DFT results

- reaction MoI* + H* → Mo* + HI* on Mo/Si-terminated tetragonal MoSi2(110): r2SCAN+rVV10//rev-vdW-DF2 (remark: the same calculation in rev-vdW-DF2 missed its lab check; no saddle, and the path may rise further; the top lies below the separated reactants or products) maximum energy along the proposed reaction path, relative to the separately adsorbed reactants 1.88 eV
- the reaction Ir(CH2CHCH2)(CO)3* + O* → Ir(CO)3* + CH2CH(CH2)O* on Ir(100): rev-vdW-DF2 (remark: this method missed its lab check; no saddle was found on the path) maximum energy along the proposed reaction path, relative to the separately adsorbed reactants 2.49 eV
- reaction HCl* + O* → OH* + Cl* on Mo/N-terminated β-Mo2N(001): r2SCAN+rVV10//rev-vdW-DF2 (remark: the same calculation in rev-vdW-DF2 missed its lab check; no saddle, as the path falls straight to the products) maximum energy along the proposed reaction path, relative to the separately adsorbed reactants 0.05 eV
- surface reaction of adsorbed ScI₂ with adsorbed H, giving adsorbed ScI and HI, on the mixed Sc/Si-terminated (010) face of ScSi with axes ordered c < a < b: RPBE//rev-vdW-DF2 (remark: close to its periodic image, so may depend on the cell's size; a lower minimum lies just before the saddle; no saddle, and the path may rise further; the top lies below the separated reactants or products) maximum energy along the proposed reaction path, relative to the separately adsorbed reactants 2.58 eV